Computed values

With PBEsol, we obtain for the indium gallium oxide InGaO3 (R3c) ((11-20) in-plane biaxial strain of +0.8%) a ΔE vs. the undeformed cell of 1.031 meV atom⁻¹ and a mean in-plane stress (negative in compression) of 2.139 GPa. Calculations on lithium bismuthate (R-3c) with r2SCAN yield a volume per atom of 11.9 Å³ per atom. Calculations on 1T-tin diselenide with PBE+D3(BJ) yield a lattice parameter along the a axis of 3.835 Å, a c-axis lattice parameter of 5.995 Å, a volumetric mass density of 6.016 g/cm3, a mean nearest-neighbour (NN) spacing of 2.727 Å, a d_min(Sn–first shell) of 2.727 Å and a distance from tin to the furthest atom in its first coordination sphere of 2.727 Å. As measured, it has a = 3.811 Å (CdI2 type (C6)) and a density of 6.01 g/cm³ (trigonal). Calculations on BaO (P4/nmm) with optB88-vdW yield an electron effective mass m* of 0.54 m₀. When BaO (phase not stated) is measured, the electron mass is 0.59 m_e (600 K, Hall mobility). Calculations on hexagonal-diamond germanium (P63/mmc) ((0001) in-plane biaxial strain of -2%) with PBEsol yield a calculated E_g of 0.00 eV. With r2SCAN, we obtain for AgCuAl2 intermetallic (Pmm2) (+4.5% strain along the [001] axis, no transverse cell relaxation) a mean nearest-neighbour (NN) spacing of 2.681 Å, a d_min(Ag–first shell) of 2.727 Å and a distance from silver to the furthest atom in its first coordination sphere of 2.970 Å. Calculations on tungsten triselenide (P4/ncc) with PBE0@PBE yield a calculated E_g (direct) of 1.534 eV. Calculations on a two-dimensional structure of GST124 with HSEsol yield a calculated E_g of 1.07 eV. Calculations on Cd8SSe4Te3 (P3m1) with HSE06 yield a calculated E_g (direct) of 0.815 eV. Calculations on cadmium oxide (P3221) (lattice fixed to that of HgO) with PBE+D3(BJ) (remark: doubtful) yield a density of states within about 0.4 eV of the Fermi energy of 0.053 states/eV per atom. Calculations on SiGe (P63/mmc) with PW91 (remark: doubtful: it includes the strain energy of another functional's geometry) yield a heat of formation of 0.37 eV atom⁻¹. Calculations on the sodium chromium nitride NaCrN2 (I-42d) (+1.6% biaxial (001) strain at constant perpendicular cell length) with PBE yield a mean nearest-neighbour (NN) spacing of 1.977 Å, a d_min(Cr–first shell) of 1.782 Å and a distance from chromium to the furthest atom in its first coordination sphere of 1.782 Å. With MEAM (force field), we obtain for MnCo (P-6m2) (-1.5% uniaxial strain along [0001]) a volume per atom of 11.4 Å³ per atom. With LDA, we obtain for V4ZrCN4 (R3m) (7.5 GPa) a density of states within about 0.2 eV of the Fermi energy of 0.656 states/eV per atom. Calculations on the strontium zirconium ruthenium oxide Sr2ZrRuO6 (I4/m) (uniaxial strain ∥ [001]: +1.6%) with optB88-vdW yield a calculated E_g of 0.00 eV. Calculations on GaInAsSb (P3m1) with r2SCAN yield a calculated E_g of 0.00 eV.